Computed values

- HfSeTe, nanosheet: DFT (r2SCAN) (remark: doubtful) work function 4.74 eV
- ZnSiO3 in Imm2, N substituting for O (site 3 of 4), 1 in 30: DFT-LDA total magnetization of the cell 1 Bohr magnetons, largest atomic spin magnetic moment 0.450 Bohr magnetons
- trigonal FeCo₂Si₆ in P3̄m1, (101̄0) facet, 9.8 Å thick: PET-OMat-S (machine-learned potential) surface energy γ 1.69 J m⁻²
- monoclinic InAl₃N₄ in Cm, (010) facet, 8.0 Å thick: HSE06@PBE calculated min. direct gap 2.828 eV
- monoclinic CoNiSi₄ in C2/m, (100) facet, 18.5 Å thick: DFT (PBE) (remark: doubtful: it includes the strain energy of another functional's geometry) surface energy γ 1.26 J m⁻²
- tetragonal PdGa₅ in I4/mcm, Ni on the Pd site (Ni_Pd), on 1 of 4 sublattice sites: DFT (PBEsol) (remark: doubtful) energy of substitution 0.47 eV
- Heusler LiPd₂Ge in Fm3̄m: optB88-vdW average DOS within approximately ±0.4 eV of the Fermi level 0.437 states/eV per atom
- RbSrCO₃F, (112̄0) surface slab, about 8 Å thick, with sulfur in place of the outermost oxygen: HSE06@PBE calculated min. direct gap 4.282 eV